Computed values

LAK on r²SCAN geometries run on a-In–Ga–Zn–O with cation ratio In:Ga:Zn = 3:2:1, O atom (bonded to 3 In; 3.19 Å from the defect) at an O vacancy holding one H (charge -1; as H on metal; the missing O was bonded to 1 In, 1 Ga and 2 Zn; nearest metals Ga at 1.8 Å, Zn at 2.1 Å, In at 2.4 Å, Zn at 2.7 Å and Ga at 3.2 Å) (remark: such values missed their lab check; a learned potential made the glass; it may ionize in a larger cell; metals trap two of the electrons, and in HSE06 such forms are almost never as stable as charge +1) finished: quadrupole coupling C_Q of ¹⁷O = 5.08 MHz
HSE06 on r²SCAN geometries run on a-In–Ga–Zn–O with cation ratio In:Ga:Zn = 1:4:1, O atom (neighbours Ga at 1.82 Å (which has 4 O), Ga at 1.93 Å (5 O), In at 2.22 Å (2 O); 3.57 Å from the defect) at an O vacancy holding one H (charge -1; as H on metal; the missing O was bonded to 1 In and 2 Ga; nearest metals Ga at 1.8 Å, Ga at 2.0 Å, In at 2.5 Å, Zn at 3.3 Å and Ga at 3.4 Å) (remark: such values missed their lab check; a learned potential made the glass; it may ionize in a larger cell; metals trap two of the electrons, and in HSE06 such forms are almost never as stable as charge +1) finished: quadrupole coupling C_Q of ¹⁷O = 5.18 MHz, field-gradient asymmetry η = 0.66
LAK on r²SCAN geometries run on amorphous Ga-Zn oxide (Ga:Zn = 2:1), O atom (bonded to 1 Ga and 2 Zn; 2.77 Å from the defect) at an O vacancy (charge +2; the missing O was bonded to 3 Ga; nearest metals Ga at 2.3 Å, Ga at 2.4 Å, Ga at 2.7 Å, Zn at 2.9 Å and Ga at 3.1 Å) (remark: such values missed their lab check; a learned potential made the glass; includes a lasting rearrangement of the glass) finished: quadrupole coupling C_Q of ¹⁷O = 4.22 MHz
HSE06 on r²SCAN geometries run on amorphous In-Ga oxide (In:Ga = 2:1), O atom (bonded to 3 In and 1 Ga at 1.84 to 2.57 Å), defect-free, quenched sample 4 (remark: such values missed their lab check; a learned potential made the glass) finished: quadrupole coupling C_Q of ¹⁷O = 3.15 MHz